Simulation summary

LiGaSn (space group P63mc)
functional: GGA-PBE
net spin moment: 0.00 Bohr magnetons per atom

Zr5NiSb3 (space group P63/mcm, #193)
functional: r²SCAN
net spin moment: 0.00 Bohr magnetons per atom

Eu2SiO4 (europium orthosilicate) (space group C2/m, #12)
functional: r2SCAN+rVV10
net spin moment: 2.00 Bohr magnetons per atom
experiment: Eu2SiO4 (orthorhombic, Pnma): saturation moment per atom 1.86 μB (single crystal, 0 K)

half-Heusler HfRhSb (space group F-43m, #216)
functional: r²SCAN
net spin moment: 0.00 Bohr magnetons per atom

Mn2NbAl (space group Fm-3m)
functional: r²SCAN
net spin moment: 1.30 Bohr magnetons per atom

Ti2Ta (space group P6/mmm, #191)
functional: r²SCAN
net spin moment: 0.00 Bohr magnetons per atom

WOsGe (space group F-43m)
functional: r²SCAN
net spin moment: 0.00 Bohr magnetons per atom

LiBeP (space group Pnma, #62)
functional: HSE
net spin moment: 0.00 Bohr magnetons per atom